Simulation summary

At the VASP (PBEsol, Makov-Payne) level, three-coordinate oxygen vacancy neighboring scandium in HfO$_2$ at a relative chemical potential Δμ(O) of −1 eV (remark: Fermi level 2 eV below the conduction edge) shows a formation energy of 2.57 eV.